First-principles data

We ran r2SCAN on AlBNb$_4$ (P4/mcc, #124) and found that its bulk resistivity times mean free path along the axis where the product is largest is 20.5 ×10⁻¹⁶ Ω m². When CeZnF6 (R-3) is calculated with r2SCAN shifted to the HSE06 gap, the RI at 589 nm (polarization ⊥ c) is 1.58 and the refractive index n$_c$ at 589 nm is 1.60. When full-Heusler Ni$_2$SnYb is calculated with r2SCAN, the 5s-projected electron count per Sn site in the occupied bands is 1.2, the centre of gravity of the occupied Sn 5s states with respect to the Fermi energy is -8.22 eV, the 5p-projected electron count per Sn site in the occupied bands is 2.9 and the centre of gravity of the occupied Sn 5p states with respect to the Fermi energy is -3.38 eV. We ran r2SCAN on BaIr$_5$Si$_3$ (Cmcm, #63) and found that its CIELAB lightness is 76, its color coordinate a* is -1, its CIELAB b* (+ yellow, − blue) is 3 and its CIELAB chroma C* is 3.